DFT results

Formula; System; Functional; Remark; Result
gallium replacing one silicon atom in the outermost layer of the (0001) surface of Ti5Si3 terminated by silicon and titanium; -; r2SCAN+rVV10 on rescaled rev-vdW-DF2 geometries; "the same calculation in rev-vdW-DF2 missed its lab check on pure metals; the slab may have a lower magnetic state"; "substitution energy E_sub with GaH3 gas minus 3/2 H2 as the Ga reservoir and solid Si as the Si reservoir -0.81 eV; E_seg (vs. equivalent site 5.1 Å deep, negative when this site is preferred) -0.07 eV"
Si-terminated C49-TiSi2(021) surface with one Si atom 5.1 Å below it replaced by H; axes a < c < b, H sits at the side of the vacancy, whose formation is included; BEEF-vdW on rescaled rev-vdW-DF2 geometries; "the same calculation in rev-vdW-DF2 missed its lab check on pure metals; the real surface would probably be partly covered by its own adatoms"; substitutional formation energy of H on the Si site relative to ½ H2(g) and bulk Si 2.04 eV
I in place of one Si atom 0.7 Å below the Si/Ti-terminated TiSi(210) surface; axes b < c < a, I relaxes off the site; RPBE on rescaled rev-vdW-DF2 geometries; the same calculation in rev-vdW-DF2 missed its lab check on pure metals; "reaction energy for substituting I for Si, consuming HI(g) and yielding ½ H2(g) and Si(s) 0.59 eV; E_seg (vs. equivalent site 5.0 Å deep, negative when this site is preferred) -3.82 eV"
Zr in place of one Si atom 5.0 Å below the Ni/Si-terminated NiSi(010) surface; axes b < a < c; RPBE on rescaled rev-vdW-DF2 geometries; the same calculation in rev-vdW-DF2 missed its lab check on pure metals; energy to replace one silicon atom with zirconium using the elemental solids as reservoirs 0.91 eV
Ir in place of one Mo atom 1.2 Å below the Si-terminated hexagonal MoSi2(10-11) surface; -; RPBE on rescaled rev-vdW-DF2 geometries; the same calculation in rev-vdW-DF2 missed its lab check on pure metals; "energy to replace one molybdenum atom with iridium using the elemental solids as reservoirs -0.32 eV; E_seg (vs. equivalent site 4.6 Å deep, negative when this site is preferred) -0.90 eV"
Zn in place of one Al atom 5.7 Å below the Al-terminated NiAl(100) surface; -; r2SCAN+rVV10 on rescaled rev-vdW-DF2 geometries; "the same calculation in rev-vdW-DF2 missed its lab check on pure metals; the clean slab may be magnetic"; energy to replace one aluminum atom with zinc using the elemental solids as reservoirs 0.82 eV